tetragonal Ba₂BiSb₂ [#127]; r²SCAN+rVV10; mean Bader charge (Ba): 1.25 e; mean Bader charge (Bi): -0.52 e; mean Bader charge (Sb): -0.99 e
Y2GaSi2 [C2/m]; DFT-r2SCAN; mean Bader charge (Y): 1.56 e; mean Bader charge (Ga): -0.75 e; mean Bader charge (Si): -1.18 e
monoclinic Tl₂Po₃ [#15]; r²SCAN+rVV10; mean Bader charge (Tl): 0.37 e; mean Bader charge (Po): -0.25 e
LiMg2Tl [Fm-3m]; DFT-r2SCAN; mean Bader charge (Li): 0.85 e; mean Bader charge (Mg): 1.36 e; mean Bader charge (Tl): -3.58 e